Compound	Symmetry	Case	Theory	Remark	Result
(Be, Ti)-codoped AlN in the rocksalt structure (12.5% and 12.5% of cation sites, respectively)	-	fully relaxed, single Al$_{36}$Be$_6$Ti$_6$N$_{48}$ SQS	HSE06 on r2SCAN+rVV10 geometries	this method missed its lab check	calculated E$_{gap}$ (counting any defect levels) 2.45 eV
ferroelectric o-phase (Pca21) HfO$_2$ (001) layer between two grounded Mo (110) contacts	-	8 cation planes thick, bcc Mo strained to fit the film, abrupt single-domain model, polarization counted from cubic fluorite, with 1 O removed for each outermost cation at its top interface, polarized away from the top interface	PBEsol with a finer k-mesh on r2SCAN+rVV10 geometries	not checked against measurements; an energy is sensitive to the k-mesh; includes any change in the interface's reconstruction	relative formation energy ΔE$_f$ (stoichiometric interface as zero, O$_2$ reservoir at 0 K, uncorrected) 4.31 eV per O removed
MoSi$_2$ (molybdenum disilicide)	I4/mmm	Cl bound to the Si vacancy, Cl with 5 Mo and 9 Si neighbors, including Si vacancy formation, chemical potentials from gaseous Cl$_2$ for Cl and the pure element for Si	PBEsol on rescaled r2SCAN geometries	not checked against measurements; vacancy energies converge slowly with the cell's size in this crystal	E$_{sol}$ (no ZPE) 3.35 eV; solution energy including r2SCAN zero-point energy 3.37 eV
H_i defect in amorphous In-Sn-Zn oxide, cation ratio In:Sn:Zn = 1:1:1	-	S4 (150-atom structural model)	HISS + transition-state theory with r2SCAN prefactors	a learned potential made the glass; the activation energy is too high, to judge by measurements on In-Ga-Zn oxides	lg(D / cm² s⁻¹) at 100 °C for q = +1 -19.7; lg(D / cm² s⁻¹) at 200 °C for q = +1 -15.8; lg(D / cm² s⁻¹) at 300 °C for q = +1 -13.2; lg(D / cm² s⁻¹) at 400 °C for q = +1 -11.4
Al(C$_2$H$_5$)Cl$_2$(a) → Al(C$_2$H$_5$)Cl(a) + Cl(a) on the Al-terminated (100) face of NiAl	-	-	harmonic transition-state theory on rev-vdW-DF2	this method missed its lab check on barriers	log10 of the forward rate constant in s⁻¹ at 200 °C 10.6; log10 of the forward rate constant in s⁻¹ at 300 °C 11.0; log10 of the forward rate constant in s⁻¹ at 400 °C 11.3; common logarithm of the rate constant of the back reaction in s⁻¹ per site, at 300 °C and unit coverages 10.7; base-10 logarithm of the reactive sticking coefficient at 300 °C 0.0
CuAu-I ordered InGaAs2	P-4m2	Sn on In's site next to a vacancy of Ga, In and Ga in alternate (001) planes (the real alloy is mostly random), charge -2	r²SCAN	such values missed their lab check, which had only other elements; one k-point can split like atoms by about 0.3 eV	In 3d XPS binding energy shift from the pristine host (initial-state approximation, one atom 6.1 Å away from the defect center) -0.53 eV
non-crystalline Ga-Zn oxide of metal composition Ga:Zn = 2:1	-	12 O atoms (those within 4 Å of the defect) at an O vacancy holding one H (charge +1; as H on metal; the missing O was bonded to 2 Ga and 2 Zn; nearest metals Zn at 1.9 Å, Ga at 1.9 Å, Zn at 2.4 Å, Ga at 2.4 Å and Zn at 3.4 Å)	r²SCAN	not checked against measurements; a learned potential made the glass; without the cell's charged background, about 0.2 eV higher per unit of positive charge	mean O 1s ΔBE (initial state, same atoms, defective minus defect-free) 0.20 eV
hexagonal lanthanum(III) oxide	-	$\mathrm{Sn_{La}}$, charge 0, spin 1/2, about C3v symmetry, nucleus: Sn with 4 O at 2.09 to 2.10 Å, part of the defect and with the most spin	PBEsol on HSE06 geometries	this charge is never the stable one; the isotropic part lacks core polarization	isotropic ¹¹⁹Sn hyperfine coupling constant A$_{iso}$ -12709 MHz; anisotropic ¹¹⁹Sn hyperfine coupling constant b (A∥ = a + 2b) -167 MHz
wurtzite AlN	P63mc	Ge on Al's site next to Si on Al's site, charge 0, atom: N with 3 Al at 1.87 to 1.88 Å and 1 Ge at 2.02 Å, 2.0 Å from the defect	r²SCAN	-	ground-state Bader charge of N -2.20 e; N Bader charge variation ΔQ with respect to the perfect lattice 0.21 e
clean m-ZrO$_2$($\bar{1}$11)	-	C atom (bonded to 3 H and C; one of 2 alike) of intact adsorbed acetone, θ = 0.75 nm⁻²	r2SCAN ΔSCF on r2SCAN+rVV10 geometries	its lab check passed, but had no case like this; a bond of the surface opens	C 1s BE (vs. E$_{vac}$ of the adsorbate-free surface, one-point calibration to experiment) 289.44 eV
a single Ni adatom on Cu(110)	-	-	transition-state theory on RPBE with r2SCAN+rVV10's prefactor	the same calculation in r2SCAN+rVV10 missed its lab check on barriers	hopping rate per path in the easiest direction at 25 °C 1.3e+07 s⁻¹; hopping rate per path in the easiest direction at 100 °C 1.5e+08 s⁻¹; hopping rate per path in the easiest direction at 250 °C 2.5e+09 s⁻¹; hopping rate per path in the easiest direction at 400 °C 1.2e+10 s⁻¹
HfB$_2$ (hafnium diboride)	P6/mmm	$\mathrm{Zr_{Hf}}$, chemical-potential range limited by precipitation of the pure elements or by vacancies forming spontaneously, without other compounds as competing phases	r²SCAN	not checked against measurements; may not be converged with the cell's size	solution energy of Zr under Hf-rich conditions, relative to bulk Zr 0.03 eV; solution energy of Zr under B-rich conditions, relative to bulk Zr -3.18 eV
monoclinic hafnium dioxide	P2$_1$/c	$\mathrm{S_{O}}$–$\mathrm{Ba_{Hf}}$ center, charge +1, spin 1/2, on the O site with 3 Hf at a mean 2.08 Å, about C1 symmetry, nucleus: Hf with 7 O at 2.09 to 2.27 Å and 1 S at 2.54 Å, 2.54 Å from the atom with the most spin	DD-PBE0 on HSE06 geometries	this charge is never the stable one	Voronoi atomic spin population ρ 0.000 electrons
gaseous IrH(CH3O)Cl3	-	-	r2SCAN-D4//ωB97X-D3(BJ)	the singlet is spin-contaminated, so the true gap may be twice this; strong spin-orbit coupling is left out	energy of the singlet state with respect to the triplet state 15.5 kJ/mol
α-cristobalite SiO$_2$(101) slab bearing 4.9 fluorine atoms per square nanometer	-	one impact of a neutral 50 eV Ar atom, normal-incidence trajectory, lateral offset 0.67 Å from F (0.9 Å above top) and 1.21 Å from Si (0.6 Å below top), T = 0 K	PBEsol on r2SCAN geometries	not checked against measurements; one trajectory, not a mean	energy of the relaxed post-impact slab and all outgoing species at rest, relative to the initial slab plus the isolated projectile 3.08 eV
wurtzite GaN	P63mc	B on Ga's site next to interstitial F, charge 0, spin 1/2, about Cs symmetry, nucleus: Ga with 4 N at 1.90 to 1.94 Å, 1.9 Å from the atom with the most spin, mean of 2 alike	PBEsol on HSE06 geometries	the isotropic part lacks core polarization	isotropic hf interaction constant a of ⁶⁹Ga -46.6 MHz; anisotropic part (A∥ − a$_{iso}$)/2 of the ⁶⁹Ga hyperfine interaction 0.78 MHz